Simulation summary

r2SCAN-D4//ωB97X-D3(BJ) predicts that the gas-phase protolysis RhF6 + H2O2 → Rh(OOH)F5 + HF (remark: the same calculation in ωB97M-V missed its lab check on activation energies; part of the path wasn't followed, so the barrier may be higher) has a ΔH‡(298 K) from separated reactants on the quartet surface of -29.4 kJ mol⁻¹. RPBE//r2SCAN+rVV10 predicts that the reaction 1/2 F2(g) → F(surface) on initially bare Rh(111), after adsorbing 8.0 F per nm² (0.75 nm² cell) (remark: r2SCAN+rVV10 missed its lab check; r2SCAN+rVV10's magnetism here may be an artefact) has a mean energy change of the reaction on going from zero to this coverage of -2.10 eV and a mean energy of reaction for raising the coverage from 5.4 per nm² to this value of -1.98 eV. RPBE//rev-vdW-DF2 gives CH3CCH* on Si/Ti-terminated Ti5Si3(0001) (remark: the same calculation in rev-vdW-DF2 missed its lab check; the program warned about an electronic state) a chemisorption or physisorption energy (negative if bound) of -3.19 eV and an E_form using CH4 gas and H2 gas as references of 1.78 eV. PBEsol ΔSCF on HSE06 geometries predicts that a Si atom (bonded to 1 H at 1.44 Å and 3 O at 1.59 to 1.60 Å; bonded to the added H; 1.9 Å into the amorphous SiO2 from the interface) at an N vacancy with added 2 H (charge 0; spin moment 1 μB; 0.3 Å into the amorphous SiO2 from the interface) in a stack of SiO2-covered GaN(1-100) (remark: atoms' shifts narrowly missed their lab check; one small model of the interface; atoms move off their sites; a lower structure may be missing; the frozen core made Si's shifts 12% too large in test molecules) has an initial-state component of the Si 2p binding-energy shift, referenced to the average peak position inside the pristine a-SiO2 of -0.39 eV and a final-state contribution to the Si 2p core-level shift relative to the mean line inside defect-free amorphous SiO2 of -0.50 eV.